Computed values

crystal & symmetry & system & method & remark & surface energy [J/m²] \\
\hline
BaY₂S₄(113) surface & P-4m2, no. 115 & - & r²SCAN+rVV10 & - & 0.81 \\
Cs₃SiSe₃(010) surface & C2/m, no. 12 & - & DFT (r2SCAN) & - & 0.23 \\
LuCr2Ga4 & I4/mmm & (110) surface & DFT (r2SCAN) & - & 1.16 \\
Zr₅Pb₃O(11-22) surface & P6₃/mcm, no. 193 & - & DFT (r2SCAN) & - & 1.16 \\
Ba(BF₄)F(111) surface & P2₁, no. 4 & - & DFT (r2SCAN) & - & 0.32 \\
CaYMnZrO6 & Cc & (110) surface & DFT (r2SCAN) & - & 1.08 \\
Si2B11P & Cm & (010) surface & DFT (r2SCAN) & - & 3.10 \\
BaC₃P₃O₉NH₁₀(11-1) surface & P-1, no. 2 & - & DFT (r2SCAN) & - & 0.35 \\
TiCo₂Be(110) surface & Fm-3m, no. 225 & nonmagnetic calculation & DFT (r2SCAN) & - & 2.94 \\
C₇HN(001) surface & Pnma, no. 62 & - & DFT (r2SCAN) & - & 0.13 \\
LiScCo₂Pd₂Sn₂(100) surface & P4mm, no. 99 & - & DFT (r2SCAN) & - & 1.27 \\
WRe₃C₂(01-11) surface & P3m1, no. 156 & - & DFT (r2SCAN) & - & 3.70 \\
MnCuP & R-3m & (0001) surface & DFT (r2SCAN) & - & 0.55 \\
Cd₄TeSeS₂(110) surface & I-42m, no. 121 & - & r²SCAN+rVV10 & - & 0.47 \\
Rb₈Ag₂WS₈(11-2) surface & C2, no. 5 & - & DFT (r2SCAN) & perhaps lowered by a distortion & 0.18 \\
Mn₂PtO₆(101) surface & P4₂/mnm, no. 136 & - & DFT (r2SCAN) & - & 1.80 \\
InSn₃Sb(001) surface & Imma, no. 74 & - & r²SCAN+rVV10 & - & 0.61 \\
Rh2O3(II)-type Ga₂O₃(001) surface & - & - & DFT (r2SCAN) & - & 1.45 \\
BaSb₂Te₄(100) surface & Pnma, no. 62 & - & DFT (r2SCAN) & - & 0.27 \\
Sr₂Ca₂MnTiGe₂O₁₂(110) surface & P1, no. 1 & - & DFT (r2SCAN) & - & 1.28 \\
Nb₂Mn₃Be(11-21) surface & P6₃/mmc, no. 194 & - & DFT (r2SCAN) & - & 2.45 \\
V12Cu3Ga5N4 & R3 & (11-20) surface & DFT (r2SCAN) & - & 2.47 \\
FeNiSbAs & P21/m & (110) surface & DFT (r2SCAN) & - & 0.77 \\
AlMoSiO₅(111) surface & Pmc2₁, no. 26 & - & DFT (r2SCAN) & perhaps lowered by a distortion & 1.60 \\
Zr₃Ti₃Cr₆Ge₅Si(11-21) surface & P-62m, no. 189 & - & DFT (r2SCAN) & - & 2.05 \\
FeCoIr2 & I-4m2 & (111) surface & DFT (r2SCAN) & - & 2.45 \\
BiSb(021) surface & Pmma, no. 51 & - & r²SCAN+D4 & - & 0.32 \\
GdBrCl(10-14) surface & P6₃mc, no. 186 & - & r²SCAN+rVV10 & may be polar & 0.47 \\
Li2Fe2Ru2O9 & P-3c1 & (10-10) surface & DFT (r2SCAN) & - & 1.07 \\
millerite (NiS) & - & (02-21) slab & DFT (r2SCAN) & - & 0.65 \\
Ag₂HgGeTe₄(001) surface & I-4, no. 82 & - & r²SCAN+D4 & may be polar & 0.38 \\
Li6Mn2ON2S & Pc & (111) surface & DFT (r2SCAN) & perhaps lowered by a distortion & 1.10 \\